Computed values

tetragonal Rb-Mn-Bi compound RbMnBi (P4/nmm, No. 129) was studied in r2SCAN+rVV10, where its gap slope with pressure equals 120 meV/GPa, its theoretical gap slope with log volume equals -2.72 eV, its theoretical least direct gap slope with log volume equals -2.72 eV, its log moment slope with log volume equals 0.13 and its hydrostatic bulk modulus equals 22.7 GPa.